Ag-Au-Sn compound Ag3Au3Sn2 [R3m], on the lattice of Ag3Cu3Sn2 / DFT-r2SCAN / density of states N(E) averaged over approximately E_F ± 0.2 eV 0.232 states/eV per atom
Ta2TiSi2C5 [P3m1], P3m1 order with 30% unlike pairs / PET-OMAD-S (machine-learned potential) / compression modulus 195 GPa
Ca2AuO2Cl [R-3m], -1% biaxial strain in the (0001) plane / rSCAN / volume per atom 18.6 Å³/atom
C2BiO3 [C2/m] / r2SCAN+rVV10 / enthalpy of formation -0.93 eV per atom